Calculated properties

Calculations on the reaction O-[C6H15Si]* + HfCl4 → O-HfCl3* + [C6H15Si]Cl at a full inhibitor layer of butyl(dimethylamino)dimethylsilane (bound by SiMe2(nBu)(NMe2) + H* → SiC6H15* + C2H7N; 2.1 per nm²), less one molecule per cell, on OH-terminated amorphous SiO2 (4.1 OH nm⁻²) (1.45 nm² cell) with rev-vdW-DF2//r2SCAN+rVV10 (remark: not checked against measurements; one patch of a glass that a learned potential made; the slab has a lower form) yield a TS energy relative to separated reactants of 0.75 eV, an ETS − EIS, with the adsorbed state as initial state (IS) of 1.51 eV, a reaction energy from the separated reactants to the adsorbed products of -0.30 eV and an E(separated products) − E(separated reactants) of -0.04 eV.